{"formula": "Cu4Ca3Si2", "sg": "C2/m", "case": "neutral antisite silicon on the copper sublattice (Si_Cu) (next to 2 Cu and 1 Si), 27-atom cell", "xc": "DFT-r2SCAN", "DOS near EF (about ±0.4 eV) [states/eV per atom]": 0.396}
{"formula": "TaHf2Si2", "case": "(100) slab, about 14 Å thick (on the ordered crystal's own axes), with Ti for the outermost Hf", "xc": "DFT-HSE06", "remark": "doubtful", "E_vac − EF [eV]": 4.2}